Task: estimate the HSE result for Caᵢ in Ca₂Hf₇O₁₆ [R3̄, #148] (remark: further charges may be stable).
Answer: transition level above valence band (+2/0) 4.44 eV and transition level below conduction band (+2/0) 1.54 eV